DFT results

## orthorhombic Nb2HfC3 (Immm, no. 71)
DFT (r2SCAN) results
electric field gradient Vzz at Hf: 4.09 ×10²¹ V/m²
hafnium electric field gradient (EFG) asymmetry parameter: 0.69
Hf NQCC (absolute value): 333 MHz
highest zero-field quadrupole resonance frequency of the Hf nuclei: 67.7 MHz
electric field gradient Vzz at Nb: -0.79 ×10²¹ V/m²
niobium electric field gradient (EFG) asymmetry parameter: 0.17

## tetragonal Ag3La4O4S4 (I-42m, no. 121)
DFT (r2SCAN) results
electric field gradient Vzz at La: 8.91 ×10²¹ V/m²
lanthanum electric field gradient (EFG) asymmetry parameter: 0.11
La NQCC (absolute value): 44.4 MHz
highest zero-field quadrupole resonance frequency of the La nuclei: 9.50 MHz
electric field gradient Vzz at S: -5.82 ×10²¹ V/m²
sulfur electric field gradient (EFG) asymmetry parameter: 0.18

## cubic Be17Ru3 (Im-3, no. 204)
DFT (r2SCAN) results
electric field gradient Vzz at Ru: -6.59 ×10²¹ V/m²
ruthenium electric field gradient (EFG) asymmetry parameter: 0.87
Ru NQCC (absolute value): 73.3 MHz
highest zero-field quadrupole resonance frequency of the Ru nuclei: 19.8 MHz

## trigonal Al8Y3Sr (P3m1, no. 156)
DFT (r2SCAN) results
electric field gradient Vzz at Sr: -0.61 ×10²¹ V/m²
strontium electric field gradient (EFG) asymmetry parameter: 0.00
Sr NQCC (absolute value): 4.51 MHz
highest zero-field quadrupole resonance frequency of the Sr nuclei: 0.752 MHz

## monoclinic Pd3NiAg3O8 (C2/m, no. 12)
r²SCAN+U results
electric field gradient Vzz at Ni: 2.44 ×10²¹ V/m²
nickel electric field gradient (EFG) asymmetry parameter: 0.14
Ni NQCC (absolute value): 9.56 MHz
highest zero-field quadrupole resonance frequency of the Ni nuclei: 4.80 MHz

## tetragonal GaZrSc2C (P4/mmm, no. 123)
DFT (r2SCAN) results
electric field gradient Vzz at C: -0.44 ×10²¹ V/m²
carbon electric field gradient (EFG) asymmetry parameter: 0.00

## orthorhombic Mn2TeSe2 (Immm, no. 71)
DFT (r2SCAN) results
electric field gradient Vzz at Mn: 1.22 ×10²¹ V/m²
manganese electric field gradient (EFG) asymmetry parameter: 0.89
Mn NQCC (absolute value): 9.71 MHz
highest zero-field quadrupole resonance frequency of the Mn nuclei: 2.62 MHz
electric field gradient Vzz at Te: -30.7 ×10²¹ V/m²
tellurium electric field gradient (EFG) asymmetry parameter: 0.15

## W2Mn3Fe (R-3m)
DFT (r2SCAN) results
electric field gradient Vzz at Fe: -2.63 ×10²¹ V/m²
iron electric field gradient (EFG) asymmetry parameter: 0.14

## monoclinic Ru2Ni (C2/c, no. 15)
DFT (r2SCAN) results
electric field gradient Vzz at Ni: -1.82 ×10²¹ V/m²
nickel electric field gradient (EFG) asymmetry parameter: 0.69
Ni NQCC (absolute value): 7.14 MHz
highest zero-field quadrupole resonance frequency of the Ni nuclei: 3.84 MHz
electric field gradient Vzz at Ru: -3.05 ×10²¹ V/m²
ruthenium electric field gradient (EFG) asymmetry parameter: 0.43

## hexagonal InZnHf4C2 (P-6m2, no. 187)
DFT (r2SCAN) results
electric field gradient Vzz at Zn: -13.0 ×10²¹ V/m²
zinc electric field gradient (EFG) asymmetry parameter: 0.00
Zn NQCC (absolute value): 38.5 MHz
highest zero-field quadrupole resonance frequency of the Zn nuclei: 11.5 MHz
electric field gradient Vzz at In: -25.4 ×10²¹ V/m²
indium electric field gradient (EFG) asymmetry parameter: 0.00

## tetragonal Cu4MgSb2 (P42/mnm, no. 136)
DFT (r2SCAN) results
electric field gradient Vzz at Mg: 1.48 ×10²¹ V/m²
magnesium electric field gradient (EFG) asymmetry parameter: 0.51
Mg NQCC (absolute value): 7.14 MHz
highest zero-field quadrupole resonance frequency of the Mg nuclei: 2.05 MHz
electric field gradient Vzz at Cu: -1.45 ×10²¹ V/m²
copper electric field gradient (EFG) asymmetry parameter: 0.61

## tetragonal CuCaSeF (P4/nmm, no. 129)
DFT (r2SCAN) results
electric field gradient Vzz at Ca: 0.90 ×10²¹ V/m²
calcium electric field gradient (EFG) asymmetry parameter: 0.00
Ca NQCC (absolute value): 0.892 MHz
highest zero-field quadrupole resonance frequency of the Ca nuclei: 0.191 MHz
electric field gradient Vzz at Cu: -0.49 ×10²¹ V/m²
copper electric field gradient (EFG) asymmetry parameter: 0.00

## YMg2Rh (Cmcm)
DFT (r2SCAN) results
electric field gradient Vzz at Rh: -6.11 ×10²¹ V/m²
rhodium electric field gradient (EFG) asymmetry parameter: 0.98

## orthorhombic ordered Na0.75Li0.25I (Cmmm, no. 65)
r²SCAN+rVV10 results
electric field gradient Vzz at Li: 0.00 ×10²¹ V/m²

## triclinic LiC5H3O4N2·H2O (P1, no. 1)
r²SCAN+rVV10 results
electric field gradient Vzz at Li: 0.081 ×10²¹ V/m²
lithium electric field gradient (EFG) asymmetry parameter: 0.96
Li NQCC (absolute value): 0.078 MHz
highest zero-field quadrupole resonance frequency of the Li nuclei: 0.045 MHz

## Ca2Pd2Ag (C2/c)
DFT (r2SCAN) results
electric field gradient Vzz at Ca: 1.87 ×10²¹ V/m²
calcium electric field gradient (EFG) asymmetry parameter: 0.35
Ca NQCC (absolute value): 1.85 MHz
highest zero-field quadrupole resonance frequency of the Ca nuclei: 0.391 MHz
electric field gradient Vzz at Pd: 11.7 ×10²¹ V/m²
palladium electric field gradient (EFG) asymmetry parameter: 0.82

## hexagonal AgPdBa2Sb2 (P-6m2, no. 187)
r²SCAN+rVV10 results
electric field gradient Vzz at Ba: -3.24 ×10²¹ V/m²
barium electric field gradient (EFG) asymmetry parameter: 0.00
Ba NQCC (absolute value): 18.5 MHz
highest zero-field quadrupole resonance frequency of the Ba nuclei: 9.26 MHz
electric field gradient Vzz at Pd: 4.69 ×10²¹ V/m²
palladium electric field gradient (EFG) asymmetry parameter: 0.00

## ZnSc4N3 (P63/mmc)
DFT (r2SCAN) results
electric field gradient Vzz at Zn: -10.9 ×10²¹ V/m²
zinc electric field gradient (EFG) asymmetry parameter: 0.00
Zn NQCC (absolute value): 32.2 MHz
highest zero-field quadrupole resonance frequency of the Zn nuclei: 9.65 MHz

## BiCu2O4 (Fddd)
r²SCAN+U results
electric field gradient Vzz at Bi: 50.5 ×10²¹ V/m²
bismuth electric field gradient (EFG) asymmetry parameter: 0.19
Bi NQCC (absolute value): 515 MHz
highest zero-field quadrupole resonance frequency of the Bi nuclei: 85.6 MHz
electric field gradient Vzz at Cu: -12.1 ×10²¹ V/m²
copper electric field gradient (EFG) asymmetry parameter: 0.11

## orthorhombic WMnO3F2 (Cmcm, no. 63)
r²SCAN+U results
electric field gradient Vzz at F: -6.25 ×10²¹ V/m²
fluorine electric field gradient (EFG) asymmetry parameter: 0.89

## SrPd4Bi12 (Im-3)
r²SCAN+rVV10 results
electric field gradient Vzz at Sr: 0.00 ×10²¹ V/m²
electric field gradient Vzz at Bi: -12.1 ×10²¹ V/m²
bismuth electric field gradient (EFG) asymmetry parameter: 0.93
Bi NQCC (absolute value): 123 MHz
highest zero-field quadrupole resonance frequency of the Bi nuclei: 19.0 MHz

## TaSb2 (C2/m)
DFT (r2SCAN) results
electric field gradient Vzz at Ta: -17.8 ×10²¹ V/m²
tantalum electric field gradient (EFG) asymmetry parameter: 0.31
Ta NQCC (absolute value): 1362 MHz
highest zero-field quadrupole resonance frequency of the Ta nuclei: 289 MHz

## C15 Ir2U
DFT (r2SCAN) results
electric field gradient Vzz at U: 0.00 ×10²¹ V/m²

## monoclinic TlKF2 (P21/m, no. 11)
DFT (r2SCAN) results
electric field gradient Vzz at K: -1.01 ×10²¹ V/m²
potassium electric field gradient (EFG) asymmetry parameter: 0.71
K NQCC (absolute value): 1.47 MHz
highest zero-field quadrupole resonance frequency of the K nuclei: 0.796 MHz
electric field gradient Vzz at Tl: -10.5 ×10²¹ V/m²
thallium electric field gradient (EFG) asymmetry parameter: 0.47

## monoclinic V3PbTl2F12 (C2/m, no. 12)
r²SCAN+U results
electric field gradient Vzz at Tl: -9.86 ×10²¹ V/m²
thallium electric field gradient (EFG) asymmetry parameter: 0.20
electric field gradient Vzz at Pb: -15.2 ×10²¹ V/m²
lead electric field gradient (EFG) asymmetry parameter: 0.97

## monoclinic InRb3Cs2Br6 (C2/m, no. 12)
r²SCAN+rVV10 results
electric field gradient Vzz at Cs: 1.32 ×10²¹ V/m²
cesium electric field gradient (EFG) asymmetry parameter: 0.85
Cs NQCC (absolute value): 0.110 MHz
highest zero-field quadrupole resonance frequency of the Cs nuclei: 0.022 MHz
electric field gradient Vzz at In: -0.69 ×10²¹ V/m²
indium electric field gradient (EFG) asymmetry parameter: 0.86

## tetragonal In2Pd2Y (P4/nmm, no. 129)
DFT (r2SCAN) results
electric field gradient Vzz at Y: 6.00 ×10²¹ V/m²
yttrium electric field gradient (EFG) asymmetry parameter: 0.00

## ScTi2AlC (P4/mmm)
DFT (r2SCAN) results
electric field gradient Vzz at Sc: -8.75 ×10²¹ V/m²
scandium electric field gradient (EFG) asymmetry parameter: 0.00
Sc NQCC (absolute value): 46.5 MHz
highest zero-field quadrupole resonance frequency of the Sc nuclei: 9.97 MHz
electric field gradient Vzz at Ti: -13.1 ×10²¹ V/m²
titanium electric field gradient (EFG) asymmetry parameter: 0.19

## monoclinic Zn8Au2Rh (C2/m, no. 12)
DFT (r2SCAN) results
electric field gradient Vzz at Rh: -5.33 ×10²¹ V/m²
rhodium electric field gradient (EFG) asymmetry parameter: 0.14

## Ti2MnRh2CuAl2 (P-4m2)
DFT (r2SCAN) results
electric field gradient Vzz at Al: -0.77 ×10²¹ V/m²
aluminum electric field gradient (EFG) asymmetry parameter: 0.59
Al NQCC (absolute value): 2.71 MHz
highest zero-field quadrupole resonance frequency of the Al nuclei: 0.769 MHz

## orthorhombic Bi2TlNaCs2 (Ibam, no. 72)
r²SCAN+rVV10 results
electric field gradient Vzz at Cs: -3.60 ×10²¹ V/m²
cesium electric field gradient (EFG) asymmetry parameter: 0.13
Cs NQCC (absolute value): 0.299 MHz
highest zero-field quadrupole resonance frequency of the Cs nuclei: 0.064 MHz
electric field gradient Vzz at Na: 0.55 ×10²¹ V/m²
sodium electric field gradient (EFG) asymmetry parameter: 0.67

## monoclinic MgSO4·H2O (C2/c, no. 15)
DFT (r2SCAN) results
electric field gradient Vzz at Mg: 1.06 ×10²¹ V/m²
magnesium electric field gradient (EFG) asymmetry parameter: 0.26
Mg NQCC (absolute value): 5.10 MHz
highest zero-field quadrupole resonance frequency of the Mg nuclei: 1.51 MHz
electric field gradient Vzz at H: 3.14 ×10²¹ V/m²
hydrogen electric field gradient (EFG) asymmetry parameter: 0.08